First-principles data

The N–N complex (N_O–N_O) in m-HfO2 (charge +3, spin 1/2, on the O site with 3 Hf at a mean 2.08 Å and the O site with 3 Hf at a mean 2.08 Å, about C1 symmetry, nucleus: O with 4 Hf at 2.03 to 2.32 Å, 3.59 Å from the atom with the most spin) was studied in DD-PBE0 on HSE06 geometries, where its isotropic hyperfine parameter a for ¹⁷O equals -3.20 MHz, its axial component of the ¹⁷O hyperfine tensor, (A∥ − A_iso)/2 equals -1.65 MHz, its ¹⁷O CQ equals 0.93 MHz and its site spin magnetisation (Voronoi-cell integration) equals 0.011 electrons. Within DFT-HSE06, the B–B complex (B_Si–B_Si) in alpha-quartz SiO2 (charge -1, spin 1/2, about C1 symmetry, nucleus: O with 2 B at 1.59 to 1.61 Å, with the most spin) is found to have an isotropic hyperfine parameter a for ¹⁷O of -63.1 MHz, an axial component of the ¹⁷O hyperfine tensor, (A∥ − A_iso)/2 of -135 MHz, a ¹⁷O CQ of -13.3 MHz, a quadrupolar asymmetry parameter ηQ of 0.89, a site spin magnetisation (Voronoi-cell integration) of 0.884 electrons and a s-orbital spin population in the atom's PAW sphere of 0.014 electrons. The H–Ge complex (H_i–Ge_Al) in sapphire (Al2O3) (charge -1, spin 1/2, about C3 symmetry, nucleus: O with 4 Al at 1.88 to 1.99 Å and 1 H at 2.05 Å, 3.1 Å from the atom with the most spin, mean of 3 alike) was studied in PBEsol on HSE06 geometries, where its isotropic hyperfine parameter a for ¹⁷O equals -7.29 MHz, its axial component of the ¹⁷O hyperfine tensor, (A∥ − A_iso)/2 equals -1.93 MHz, its ¹⁷O CQ equals 2.49 MHz and its site spin magnetisation (Voronoi-cell integration) equals 0.011 electrons.